Calculated properties

barium rhodium antimonide BaRh2Sb (R-3m, #166) / OFR2 / electronic density of states near the Fermi level (within about 0.2 eV): 0.434 states/eV per atom / avg. Fermi velocity vF: 4.038 10⁵ m/s
iron palladium antimonide FePd5Sb (P4/mmm, #123), Os substitutional on Fe (OsFe), 1 in every 4 substituted / MACE-MPA-0 (machine-learned potential) / substitution energy E_sub: 1.7 eV
ordered Sn0.25Ge0.75S0.5Se0.5 (Cm, #8) / hybrid DFT (HSE06) / computed largest spacing between adjacent energy levels near the Fermi level: 1.415 eV / computed gap between the highest occupied and lowest unoccupied levels: 1.415 eV
La-Ir-In compound La3Ir8In (R3m, #160), Ge substitutional on In (GeIn), 1 in every 4 substituted / r2SCAN+SOC / electronic density of states near the Fermi level (within about 0.4 eV): 0.823 states/eV per atom
ordered W0.2Mo0.8Rh (P4/mmm, #123), Pd substitutional on Rh (PdRh) (site 3 of 3), doped with 10% palladium / DFT (r2SCAN) / a-axis lattice constant: 2.726 Å / lattice constant c: 19.60 Å / average distance from the dopant site to its 12 nearest neighbors: 2.760 Å / relative change in volume per atom: 0.297 %
Co-In compound CoIn5 (I4/mcm, #140), Cu substitutional on Co (CuCo), 1 in every 4 substituted / hybrid DFT (HSE06) (remark: doubtful) / substitution energy E_sub: -0.8 eV
BaGeAs2O8 (C2/m), neutral Ge interstitial, 36-atom cell / DD-r2SCANH / computed largest spacing between adjacent energy levels near the Fermi level: 4.974 eV / computed gap between the highest occupied and lowest unoccupied levels: 4.974 eV
AlB2-type manganese diboride (P6/mmm, #191), Li substitutional on Mn (LiMn), 1 in every 8 substituted / DFT (r2SCAN) (remark: not the ground state) / substitution energy E_sub: -0.1 eV